{"formula": "NaGa₄", "sg": "I4/mmm", "case": "V_Ga⁰ defect (4-fold site), 25-atom supercell, Ga-rich conditions", "xc": "PET-OMat-S (machine-learned potential)", "formation enthalpy [eV]": 0.89}
{"formula": "Sc₂ZrAs₂Se₂", "sg": "Pmmm", "case": "Se_As⁰ defect (4-fold site), 28-atom simulation cell, with respect to the elemental phases", "xc": "MACE-MPA-0 (machine-learned potential)", "formation enthalpy [eV]": -1.42}
{"formula": "In₅GaN₆", "sg": "P3m1", "case": "Hᵢ⁰ defect, 36-atom simulation cell, with respect to the elemental phases", "xc": "MACE-MPA-0 (machine-learned potential)", "formation enthalpy [eV]": 0.19}
{"formula": "Sn3PbO4", "case": "neutral Sn vacancy (site 1 of 2) in a sheet, 32-atom cell, from the pure elements", "xc": "GGA-PBEsol", "formation enthalpy [eV]": 3.02}
{"formula": "MoSSe", "sg": "P-6m2", "case": "neutral S-on-Se antisite, 24-atom cell, from the pure elements", "xc": "SevenNet-l3i5+D3(BJ) (machine-learned potential)", "formation enthalpy [eV]": -0.46}
{"formula": "Ru2Al3", "sg": "I4/mmm", "case": "neutral Al vacancy (next to 6 Al and 8 Ru), 45-atom cell, Ru-rich", "xc": "SevenNet-l3i5 (machine-learned potential)", "formation enthalpy [eV]": 2.39}
{"formula": "GaAlPSb", "sg": "R3m", "case": "Ga_P⁰ defect, 28-atom simulation cell, with respect to the elemental phases", "xc": "GGA-PBE", "formation enthalpy [eV]": 1.60}
{"formula": "CdI2-type MgI₂", "case": "V_Mg⁰ defect, 27-atom supercell, I-rich conditions", "xc": "PBE+D3(BJ)", "formation enthalpy [eV]": 0.62}
{"formula": "Ga₄Al₂P₃As₃", "sg": "P3m1", "case": "P_Al⁰ defect (next to 4 P), 36-atom simulation cell, with respect to the elemental phases", "xc": "GGA-PBEsol", "formation enthalpy [eV]": 2.73}
{"formula": "GeSi4C4Sn", "sg": "P3m1", "case": "neutral Si vacancy (site 3 of 4), 30-atom cell, from the pure elements", "xc": "GGA-PBE", "formation enthalpy [eV]": 5.60}
{"formula": "ordered W₀.₅Mo₀.₅N", "sg": "Pmc2₁", "case": "V_N⁰ defect (next to 2 Mo and 4 W), 32-atom simulation cell, with respect to the elemental phases", "xc": "optB88-vdW", "remark": "doubtful: it includes the strain energy of another functional's geometry", "formation enthalpy [eV]": 2.23}
{"formula": "cubic diamond (C)", "case": "Liᵢ⁰ defect, 32-atom simulation cell, with respect to the elemental phases", "xc": "r²SCAN+D4", "remark": "doubtful: it includes the strain energy of another functional's geometry", "formation enthalpy [eV]": 8.29}